We ran r²SCAN+SOC on B substituting for C (next to 6 Nb) in TiNbCAs in P-3m1 (1 in 8) and found that its mean density of states in a window of roughly ±0.4 eV centred on E<sub>F</sub> is 0.294 states/eV per atom.
When neutral antisite molybdenum on the titanium sublattice (MoTi) (10-fold site) in Ti<sub>3</sub>WMo<sub>2</sub>B<sub>4</sub> in Amm2, no. 38 (30-atom supercell) is calculated with PBEsol, the mean density of states in a window of roughly ±0.4 eV centred on E<sub>F</sub> is 0.331 states/eV per atom.
We ran PBEsol on a zinc substitutional on copper (ZnCu) (7-fold site) in YCu<sub>3</sub>P<sub>2</sub> in P-3m1, no. 164 (with 16.7% zinc) and found that its mean density of states in a window of roughly ±0.4 eV centred on E<sub>F</sub> is 0.238 states/eV per atom.
When Ag substituting for Mn in tau-MnAl in P4/mmm (1 in 16) is calculated with PBEsol, the mean density of states in a window of roughly ±0.4 eV centred on E<sub>F</sub> is 0.593 states/eV per atom, the DOS spin polarization near E<sub>F</sub> is -40.47 % and the largest on-site spin moment is 2.347 Bohr magnetons.
We ran HSE06 on Pt substituting for Cu (site 3 of 3) in VPd6Cu5 in C2/m (1 in 15) and found that its mean density of states in a window of roughly ±0.4 eV centred on E<sub>F</sub> is 0.379 states/eV per atom.
We ran PBEsol on TaRu<sub>2</sub>RhAl<sub>2</sub> in P4mm, no. 99 and found that its mean density of states in a window of roughly ±0.4 eV centred on E<sub>F</sub> is 0.582 states/eV per atom.
We ran rev-vdW-DF2 on Ti<sub>2</sub>Al<sub>5</sub> in P-1, no. 2 and found that its mean density of states in a window of roughly ±0.4 eV centred on E<sub>F</sub> is 0.611 states/eV per atom.
When a neutral silver vacancy (VAg) in Mg<sub>4</sub>PdAg<sub>2</sub>Sn in R-3m, no. 166 (32-atom supercell) is calculated with PBEsol, the mean density of states in a window of roughly ±0.4 eV centred on E<sub>F</sub> is 0.297 states/eV per atom.
When FeRh<sub>4</sub>ZnPb<sub>2</sub> in P4/mmm, no. 123 is calculated with r2SCAN, the mean density of states in a window of roughly ±0.4 eV centred on E<sub>F</sub> is 0.487 states/eV per atom, the DOS spin polarization near E<sub>F</sub> is -39.89 % and the largest on-site spin moment is 3.425 Bohr magnetons.
We ran r2SCAN on a zirconium substitutional on titanium (ZrTi) (site 2 of 2) in Ti<sub>4</sub>GaC<sub>2</sub>Se in P-6m2, no. 187 (1 in every 16 substituted) and found that its mean density of states in a window of roughly ±0.4 eV centred on E<sub>F</sub> is 0.322 states/eV per atom.
When an indium substitutional on gallium (InGa) in MAX-phase Ti<sub>2</sub>GaN (1 in every 8 substituted) is calculated with r²SCAN+SOC, the mean density of states in a window of roughly ±0.4 eV centred on E<sub>F</sub> is 0.426 states/eV per atom.
We ran r²SCAN+D3(BJ) on a neutral N vacancy (site 2 of 3) in Ti5NbC3N3 in P3m1 (48-atom cell) and found that its mean density of states in a window of roughly ±0.4 eV centred on E<sub>F</sub> is 0.318 states/eV per atom.
When a neutral Ag vacancy (site 2 of 5) in SrLaAg10 in Pmmm (24-atom cell) is calculated with HSE06, the mean density of states in a window of roughly ±0.4 eV centred on E<sub>F</sub> is 0.400 states/eV per atom.
We ran HISS on ordered Ta<sub>0.8125</sub>Nb<sub>0.1875</sub> in Amm2, no. 38 and found that its mean density of states in a window of roughly ±0.4 eV centred on E<sub>F</sub> is 1.047 states/eV per atom.
When Y<sub>2</sub>Pt<sub>4</sub>Ga<sub>3</sub>Si in P-4m2, no. 115 is calculated with optB88-vdW, the mean density of states in a window of roughly ±0.4 eV centred on E<sub>F</sub> is 0.445 states/eV per atom.
We ran r²SCAN+rVV10 on neutral antisite tantalum on the hafnium sublattice (TaHf) (next to 6 Te) in Hf<sub>2</sub>TaSe<sub>3</sub>Te<sub>3</sub> in P3m1, no. 156 (36-atom supercell) and found that its mean density of states in a window of roughly ±0.4 eV centred on E<sub>F</sub> is 0.364 states/eV per atom.